DFT results

m-ZrO2, O vacancy defect next to Nb replacing Zr, charge -2, spin 1/2, on the O site with 4 Zr at a mean 2.21 Å, about C1 symmetry, nucleus: Zr with 6 O at 2.02 to 2.35 Å, 3.13 Å from the atom with the most spin by HSE (remark: hardly checked against measurements for such a metal; the isotropic part lacks core polarization) -> Zr-91 spin-dipolar hyperfine constant A_dip (A∥ = A_iso + 2A_dip) -1.02 MHz